Relaxed structures from a DFT study of Sn on Cd's site at the Te core of the 30° Shockley partial in CdTe (F-43m)

They can include metastable forms and reference structures, such as a clean host or a free molecule. Learned potentials proposed many of the starting structures, and made any amorphous part.

The defect in the dipole's cell (Cd287SnTe288, charge +2), relaxed in r2SCAN:
576
Lattice="24.8616 -22.7179 1.0841 23.4425 22.7179 -1.3517 0 0 18.5481" pbc="T T T"
Te 14.4 10.804 -0.657
Cd 33.173 11.852 -0.673
Te 30.515 10.879 -0.556
Te 19.813 7.056 -0.481
Te 27.887 7.081 -0.454
Cd 30.543 8.052 -0.531
Te 22.475 10.842 -0.486
Cd 17.085 11.757 -0.547
Cd 25.153 11.796 -0.49
Te 17.117 14.615 -0.547
Te 25.166 14.636 -0.467
Cd 19.809 15.554 -0.472
Cd 27.841 15.599 -0.516
Cd 27.965 4.251 -0.356
Cd 22.497 8.001 -0.443
Te 19.873 18.405 -0.392
Te 27.884 18.436 -0.431
Cd 22.566 19.372 -0.376
Te 30.878 -0.514 -0.128
Cd 25.526 0.464 -0.138
Cd 33.488 0.513 -0.129
Cd 17.513 0.45 -0.03
Te 20.367 -4.263 0.124
Cd 31.107 -3.353 0.111
Cd 23.035 -3.32 0.062
Te 33.915 -8.047 0.244
Te 36.619 -4.215 0.206
Te 17.763 -8.023 0.345
Cd 36.598 -7.098 0.327
Cd 15.036 -3.383 0.353
Cd 12.407 -7.14 0.592
Te 12.382 -4.319 0.617
Cd 39.328 -3.385 0.608
Te 9.725 -8.044 0.719
Cd 7.112 -3.308 0.822
Te 7.237 -0.466 0.93
Te 39.593 -0.507 0.909
Te 47.59 -0.501 0.852
Cd 44.942 0.469 0.914
Cd 4.589 0.497 1.071
Te 4.867 3.327 1.326
Cd 7.559 4.287 1.332
Cd 39.953 4.378 1.322
Te 7.643 7.119 1.442
Te 39.929 7.181 1.404
Cd 37.232 0.758 1.563
Te 37.253 3.513 1.636
Cd 10.351 7.98 1.571
Cd 34.539 8.126 1.624
Te 34.532 10.94 1.637
Cd 13.068 11.786 1.649
Te 13.186 3.139 1.664
Cd 15.916 4.178 1.839
Te 15.758 7.016 1.753
Te 31.902 7.113 1.785
Cd 18.45 7.976 1.831
Te 18.438 10.825 1.779
Te 26.505 10.864 1.828
Cd 21.123 11.773 1.83
Cd 29.174 11.826 1.768
Te 21.149 14.62 1.846
Te 29.177 14.661 1.798
Te 21.279 3.299 1.946
Cd 31.94 4.291 1.87
Te 23.863 7.078 1.881
Cd 26.535 8.029 1.863
Cd 23.831 15.577 1.855
Te 23.888 18.42 1.935
Cd 26.567 19.395 1.896
Te 29.314 3.288 1.97
Cd 23.954 4.244 1.976
Te 18.902 -0.504 2.244
Te 26.873 -0.494 2.193
Te 34.871 -0.505 2.202
Sn 13.592 0.361 2.167
Cd 21.556 0.48 2.182
Cd 29.526 0.463 2.175
Cd 24.397 -18.445 2.441
Te 24.389 -4.261 2.385
Te 32.497 -4.272 2.445
Cd 27.062 -3.328 2.377
Te 21.714 -19.42 2.513
Te 24.47 -15.61 2.528
Cd 27.153 -14.658 2.502
Te 27.176 -11.818 2.526
Cd 29.86 -10.886 2.543
Te 21.789 -8.033 2.544
Te 29.852 -8.039 2.499
Cd 24.465 -7.098 2.487
Cd 35.186 -3.374 2.488
Cd 19.058 -3.339 2.458
Cd 19.174 -14.614 2.62
Te 35.247 -11.881 2.629
Cd 21.826 -10.864 2.569
Cd 32.541 -7.133 2.555
Te 16.398 -4.292 2.638
Te 19.144 -11.793 2.663
Te 37.944 -8.063 2.66
Cd 16.426 -7.13 2.685
Cd 13.771 -10.862 2.844
Te 13.751 -8.039 2.907
Cd 40.64 -7.158 2.853
Te 40.695 -4.292 2.925
Cd 8.403 -7.094 3.049
Cd 11.132 -3.434 2.973
Cd 43.408 -3.367 3.013
Te 8.43 -4.257 3.13
Te 43.593 -0.518 3.222
Cd 40.982 0.515 3.234
Cd 8.512 0.602 3.193
Te 11.207 -0.527 3.35
Te 3.276 -0.48 3.386
Cd 0.621 0.48 3.446
Te 41.185 3.318 3.624
Te 8.962 3.36 3.648
Cd 38.59 8.116 3.736
Cd 11.705 4.182 3.943
Te 11.716 7.026 3.895
Te 35.904 7.214 3.933
Cd 35.858 4.417 3.968
Te 14.409 10.825 3.982
Cd 33.181 11.866 3.965
Cd 14.409 7.966 4.071
Cd 30.548 8.058 4.106
Te 30.522 10.886 4.081
Cd 17.095 11.768 4.095
Cd 25.16 11.806 4.148
Te 17.121 14.623 4.09
Cd 27.846 15.608 4.125
Te 17.267 3.307 4.206
Te 33.288 3.318 4.196
Te 19.827 7.084 4.165
Te 27.891 7.086 4.182
Cd 22.513 8.019 4.197
Te 22.481 10.856 4.152
Te 25.171 14.644 4.17
Cd 19.814 15.558 4.166
Te 19.875 18.407 4.245
Te 27.893 18.446 4.201
Te 25.312 3.296 4.307
Cd 19.958 4.255 4.269
Cd 27.968 4.255 4.281
Cd 22.568 19.372 4.261
Te 22.879 -0.484 4.513
Te 30.876 -0.512 4.51
Cd 25.536 0.47 4.504
Cd 33.487 0.513 4.508
Te 14.942 -0.431 4.564
Cd 17.671 0.526 4.557
Cd 28.4 -18.443 4.736
Te 28.425 -4.266 4.707
Cd 31.105 -3.351 4.748
Cd 23.051 -3.316 4.703
Te 25.712 -19.406 4.754
Cd 20.427 -18.433 4.839
Te 28.486 -15.603 4.819
Cd 25.834 -10.876 4.845
Te 25.81 -8.036 4.81
Cd 28.49 -7.109 4.811
Te 20.388 -4.268 4.778
Te 36.619 -4.216 4.842
Te 20.469 -15.604 4.931
Cd 23.15 -14.651 4.852
Cd 31.174 -14.664 4.857
Te 23.154 -11.816 4.886
Te 31.212 -11.818 4.865
Cd 33.912 -10.922 4.947
Te 33.916 -8.057 4.881
Cd 20.448 -7.101 4.868
Cd 15.018 -3.366 4.923
Cd 17.806 -10.868 4.996
Te 17.778 -8.043 4.995
Cd 36.597 -7.099 4.962
Te 15.124 -11.786 5.149
Cd 12.417 -7.106 5.246
Cd 39.328 -3.385 5.244
Te 12.383 -4.272 5.34
Te 9.736 -8.027 5.361
Cd 7.123 -3.298 5.472
Te 7.31 -0.456 5.548
Te 39.593 -0.507 5.545
Te 47.586 -0.501 5.485
Cd 44.939 0.471 5.55
Cd 4.643 0.491 5.692
Cd 12.512 0.386 5.951
Te 4.894 3.323 5.955
Cd 7.599 4.258 6.002
Cd 39.953 4.377 5.959
Te 39.929 7.181 6.041
Te 7.665 7.101 6.082
Cd 37.232 0.757 6.2
Te 13.063 3.2 6.227
Cd 10.381 7.957 6.244
Te 37.253 3.512 6.273
Cd 34.539 8.129 6.26
Te 34.534 10.942 6.273
Cd 13.064 11.795 6.288
Te 15.75 6.988 6.395
Te 31.902 7.114 6.421
Te 18.437 10.821 6.418
Cd 29.171 11.82 6.406
Te 29.169 14.651 6.436
Cd 15.793 4.119 6.5
Cd 31.94 4.293 6.507
Te 23.868 7.079 6.519
Cd 18.429 7.967 6.478
Cd 26.539 8.028 6.501
Te 26.503 10.861 6.465
Cd 21.121 11.772 6.471
Te 21.15 14.62 6.484
Cd 23.832 15.579 6.493
Cd 26.574 19.398 6.534
Te 21.294 3.299 6.604
Te 29.314 3.29 6.607
Cd 23.964 4.244 6.621
Te 23.893 18.422 6.571
Te 26.875 -0.493 6.836
Te 34.87 -0.505 6.839
Cd 21.535 0.471 6.818
Cd 29.527 0.464 6.816
Te 18.88 -0.481 6.896
Te 24.39 -4.258 7.032
Cd 27.062 -3.327 7.019
Te 21.713 -19.418 7.149
Cd 24.396 -18.444 7.078
Cd 27.151 -14.656 7.139
Te 29.852 -8.037 7.135
Cd 24.463 -7.095 7.128
Te 32.497 -4.271 7.08
Cd 35.186 -3.374 7.125
Cd 19.015 -3.318 7.072
Te 24.468 -15.609 7.165
Te 27.176 -11.815 7.163
Cd 21.827 -10.86 7.21
Cd 29.86 -10.884 7.18
Te 21.789 -8.029 7.191
Cd 32.541 -7.131 7.187
Cd 19.176 -14.619 7.261
Te 35.252 -11.893 7.272
Te 19.148 -11.798 7.308
Te 37.944 -8.056 7.296
Cd 16.421 -7.077 7.301
Te 16.36 -4.253 7.251
Cd 13.773 -10.854 7.478
Te 13.759 -8.034 7.544
Cd 40.641 -7.154 7.49
Te 40.695 -4.289 7.561
Cd 43.408 -3.365 7.649
Cd 8.393 -7.103 7.694
Cd 11.048 -3.253 7.682
Te 8.404 -4.279 7.777
Te 43.593 -0.517 7.858
Cd 8.616 0.451 7.911
Cd 40.982 0.515 7.87
Te 3.291 -0.477 7.998
Cd 0.633 0.478 8.068
Te 11.197 -0.517 8.169
Te 8.934 3.288 8.311
Te 41.185 3.319 8.261
Cd 38.589 8.118 8.372
Cd 11.686 4.066 8.568
Cd 35.857 4.417 8.604
Te 11.715 6.96 8.561
Te 35.903 7.214 8.569
Te 14.404 10.824 8.614
Cd 33.177 11.857 8.603
Cd 14.383 7.961 8.693
Cd 30.546 8.053 8.744
Te 30.518 10.88 8.719
Cd 17.089 11.768 8.729
Te 17.121 14.625 8.726
Te 17.221 3.236 8.824
Te 33.288 3.317 8.832
Te 19.821 7.063 8.796
Te 27.89 7.083 8.821
Cd 22.502 8.006 8.832
Te 22.478 10.847 8.789
Cd 25.156 11.799 8.785
Te 25.166 14.638 8.807
Cd 19.813 15.56 8.802
Cd 27.84 15.604 8.762
Te 27.883 18.439 8.844
Cd 19.88 4.221 8.894
Cd 27.969 4.253 8.921
Te 19.876 18.41 8.881
Cd 22.569 19.376 8.895
Te 14.867 -0.548 8.956
Te 25.315 3.293 8.951
Cd 25.525 0.465 9.143
Cd 33.486 0.512 9.147
Te 22.867 -0.482 9.153
Te 30.876 -0.515 9.15
Cd 17.454 0.386 9.232
Te 28.426 -4.267 9.348
Cd 23.024 -3.314 9.339
Te 25.718 -19.407 9.385
Cd 28.41 -18.447 9.36
Te 28.49 -15.605 9.448
Te 25.811 -8.036 9.45
Te 20.357 -4.25 9.405
Cd 31.107 -3.354 9.387
Cd 20.427 -18.432 9.477
Cd 31.18 -14.667 9.482
Cd 23.152 -14.65 9.491
Te 23.155 -11.815 9.525
Te 31.215 -11.82 9.498
Cd 25.836 -10.875 9.484
Te 33.917 -8.047 9.515
Cd 20.433 -7.081 9.505
Cd 28.491 -7.111 9.45
Te 36.62 -4.213 9.479
Te 20.47 -15.603 9.573
Cd 17.8 -10.851 9.627
Cd 33.911 -10.91 9.575
Te 17.763 -8.027 9.616
Cd 36.599 -7.096 9.601
Cd 15.034 -3.246 9.615
Te 15.122 -11.784 9.784
Cd 12.409 -7.097 9.881
Cd 39.329 -3.383 9.882
Te 9.734 -8.042 9.997
Te 12.4 -4.293 9.952
Cd 7.111 -3.293 10.114
Te 47.595 -0.498 10.114
Te 7.218 -0.458 10.222
Te 39.594 -0.505 10.183
Cd 44.946 0.47 10.183
Cd 4.578 0.502 10.347
Te 4.871 3.33 10.597
Cd 7.58 4.26 10.614
Cd 39.954 4.378 10.596
Te 7.656 7.105 10.717
Te 39.929 7.181 10.677
Cd 37.233 0.758 10.837
Cd 10.366 7.986 10.842
Te 13.129 3.181 10.901
Te 37.253 3.513 10.91
Cd 34.537 8.122 10.899
Te 34.53 10.934 10.912
Cd 13.068 11.795 10.923
Te 15.768 7.045 11.02
Cd 29.171 11.822 11.042
Cd 15.782 4.192 11.075
Cd 31.94 4.288 11.145
Te 31.9 7.109 11.06
Cd 18.451 7.989 11.104
Cd 26.534 8.026 11.137
Te 18.444 10.839 11.053
Te 26.502 10.86 11.102
Cd 21.128 11.78 11.105
Te 21.15 14.625 11.12
Te 29.172 14.654 11.072
Cd 23.832 15.58 11.129
Te 21.275 3.3 11.226
Te 29.314 3.286 11.247
Te 23.863 7.077 11.156
Te 23.884 18.422 11.209
Cd 26.563 19.396 11.17
Cd 13.594 0.318 11.263
Cd 23.945 4.242 11.253
Te 18.875 -0.487 11.534
Te 26.866 -0.494 11.476
Te 34.872 -0.506 11.476
Cd 21.52 0.476 11.459
Cd 29.52 0.46 11.453
Cd 24.399 -18.445 11.709
Te 24.379 -4.257 11.664
Te 32.499 -4.276 11.719
Cd 19.012 -3.312 11.729
Cd 27.053 -3.328 11.654
Te 21.716 -19.419 11.785
Te 24.475 -15.61 11.8
Cd 27.161 -14.661 11.773
Te 27.181 -11.819 11.799
Cd 21.821 -10.855 11.844
Cd 29.867 -10.89 11.817
Te 21.78 -8.024 11.821
Te 29.856 -8.042 11.773
Cd 24.456 -7.093 11.764
Cd 32.545 -7.138 11.83
Cd 35.187 -3.375 11.763
Cd 19.172 -14.608 11.897
Te 35.249 -11.871 11.903
Te 19.141 -11.786 11.943
Te 37.946 -8.054 11.934
Cd 16.417 -7.107 11.945
Te 16.37 -4.289 11.886
Cd 13.769 -10.864 12.115
Cd 40.642 -7.153 12.127
Te 13.752 -8.047 12.179
Te 40.697 -4.288 12.199
Cd 8.397 -7.094 12.32
Cd 43.41 -3.364 12.286
Cd 11.101 -3.299 12.289
Te 8.428 -4.271 12.405
Te 43.597 -0.515 12.492
Cd 8.558 0.538 12.516
Cd 40.985 0.515 12.507
Te 11.172 -0.486 12.564
Te 3.261 -0.48 12.659
Cd 0.61 0.48 12.716
Te 8.948 3.338 12.934
Te 41.185 3.319 12.898
Cd 38.591 8.113 13.01
Cd 11.708 4.183 13.134
Cd 35.859 4.415 13.243
Te 11.704 7.039 13.183
Te 35.904 7.212 13.208
Cd 33.175 11.856 13.238
Cd 14.395 7.97 13.324
Te 14.408 10.833 13.256
Te 17.219 3.288 13.428
Te 19.822 7.073 13.434
Cd 30.543 8.051 13.38
Te 22.477 10.85 13.427
Te 30.516 10.879 13.355
Cd 17.093 11.77 13.367
Cd 25.155 11.8 13.422
Te 17.121 14.627 13.365
Te 25.165 14.638 13.444
Cd 19.814 15.559 13.441
Cd 27.84 15.603 13.396
Te 33.289 3.316 13.471
Cd 19.895 4.234 13.525
Te 27.886 7.08 13.457
Cd 22.503 8.01 13.47
Te 19.874 18.409 13.52
Te 27.881 18.438 13.476
Cd 22.567 19.373 13.537
Te 25.306 3.291 13.581
Cd 27.962 4.25 13.556
Te 14.894 -0.499 13.789
Te 22.852 -0.482 13.798
Te 30.877 -0.515 13.784
Cd 17.517 0.482 13.832
Cd 25.512 0.463 13.783
Cd 33.488 0.511 13.783
Te 25.706 -19.406 14.025
Cd 28.395 -18.441 13.999
Te 28.424 -4.269 13.979
Cd 31.104 -3.354 14.021
Cd 23.028 -3.313 13.978
Cd 20.428 -18.432 14.111
Te 28.492 -15.602 14.091
Cd 23.152 -14.651 14.122
Cd 31.188 -14.672 14.124
Te 31.217 -11.824 14.14
Cd 25.835 -10.878 14.115
Te 25.809 -8.038 14.081
Cd 20.433 -7.087 14.144
Cd 28.489 -7.112 14.082
Te 20.362 -4.256 14.05
Te 36.621 -4.217 14.117
Te 20.469 -15.602 14.204
Te 23.154 -11.816 14.156
Cd 33.917 -10.927 14.226
Te 33.919 -8.06 14.158
Cd 36.598 -7.1 14.238
Cd 15.003 -3.285 14.172
Cd 17.8 -10.849 14.273
Te 17.761 -8.023 14.271
Te 15.124 -11.79 14.42
Cd 12.404 -7.107 14.506
Cd 39.329 -3.385 14.519
Te 9.728 -8.041 14.63
Te 12.386 -4.292 14.598
Cd 7.111 -3.304 14.726
Te 7.239 -0.466 14.834
Te 39.596 -0.507 14.819
Te 47.584 -0.5 14.763
Cd 44.937 0.47 14.825
Cd 4.597 0.498 14.981
Cd 12.434 0.279 15.05
Te 4.867 3.326 15.23
Cd 7.575 4.251 15.242
Cd 39.955 4.377 15.233
Te 39.93 7.181 15.316
Te 13.051 3.134 15.441
Te 7.661 7.095 15.366
Cd 37.235 0.757 15.474
Te 37.254 3.512 15.548
Cd 10.378 7.948 15.521
Cd 34.538 8.125 15.535
Te 34.532 10.938 15.548
Cd 13.064 11.789 15.563
Cd 15.745 4.111 15.694
Te 15.745 6.982 15.652
Te 31.901 7.111 15.696
Cd 18.425 7.96 15.739
Te 18.433 10.815 15.69
Te 26.5 10.857 15.739
Cd 21.117 11.768 15.743
Cd 29.169 11.819 15.678
Te 29.17 14.651 15.707
Cd 31.939 4.29 15.781
Te 23.861 7.072 15.793
Cd 26.532 8.023 15.774
Te 21.147 14.616 15.758
Cd 23.829 15.575 15.767
Te 23.888 18.418 15.848
Cd 26.569 19.392 15.806
Te 21.274 3.292 15.858
Te 29.312 3.287 15.881
Cd 23.946 4.236 15.889
Te 26.873 -0.497 16.105
Te 34.873 -0.505 16.113
Cd 21.493 0.466 16.103
Cd 29.524 0.462 16.087
Te 18.829 -0.484 16.177
Te 24.386 -4.262 16.298
Cd 27.059 -3.33 16.289
Te 21.711 -19.419 16.423
Cd 24.394 -18.445 16.35
Te 24.469 -15.609 16.436
Cd 27.152 -14.658 16.407
Te 27.176 -11.817 16.435
Cd 29.86 -10.885 16.449
Te 29.853 -8.038 16.407
Cd 24.462 -7.098 16.398
Te 32.498 -4.272 16.353
Cd 35.187 -3.374 16.399
Cd 19.006 -3.317 16.358
Cd 19.175 -14.615 16.533
Cd 21.826 -10.862 16.48
Te 21.786 -8.031 16.457
Cd 32.541 -7.132 16.46
Te 16.339 -4.237 16.519
Te 35.251 -11.901 16.559
Te 19.145 -11.793 16.579
Te 37.943 -8.061 16.574
Cd 16.408 -7.069 16.586
Cd 13.774 -10.866 16.748
Te 13.755 -8.047 16.806
Cd 40.64 -7.156 16.765
Te 40.694 -4.291 16.837
Cd 43.407 -3.366 16.925
Cd 11.043 -3.219 16.879
Cd 8.395 -7.099 16.955
Te 8.409 -4.273 17.038
Te 43.593 -0.517 17.135
Cd 8.633 0.401 17.134
Cd 40.982 0.514 17.146
Te 3.271 -0.482 17.292
Te 11.233 -0.492 17.421
Cd 0.618 0.478 17.354
Te 41.185 3.318 17.536
Te 8.872 3.254 17.582
Cd 11.579 4.065 17.621
Cd 38.59 8.118 17.647
Te 35.904 7.214 17.844
Cd 35.858 4.417 17.878
Te 11.722 6.924 17.856
Cd 14.397 7.941 17.95
Te 17.207 3.25 18.061
Te 33.289 3.317 18.106
Te 25.309 3.291 18.217
Cd 19.892 4.217 18.155
Te 14.846 -0.569 18.427
Te 22.867 -0.488 18.417
Cd 28.398 -18.444 18.636
Te 28.427 -4.268 18.617
Te 25.709 -19.407 18.663
Te 28.481 -15.603 18.726
Cd 31.166 -14.66 18.746
Te 25.812 -8.038 18.719
Cd 28.492 -7.112 18.721
Cd 20.427 -18.434 18.751
Te 20.47 -15.605 18.843
Cd 23.152 -14.653 18.762
Te 23.156 -11.818 18.795
Te 31.209 -11.815 18.774
Cd 25.836 -10.878 18.754
Cd 20.44 -7.096 18.777
Cd 17.8 -10.851 18.901
Cd 33.906 -10.908 18.852
Te 15.122 -11.784 19.06
